Computed values

Within MACE-MPA-0 (machine-learned potential), tetragonal Ba2Pb2Zr3NbO12 in I4mm (remark: doubtful: the cell and its end members may not have kept one structure) is found to have a ΔE_mix vs. P4/mmm BaPbNb2O6 and P4/mmm BaPbZr2O6 of -16.31 meV/atom.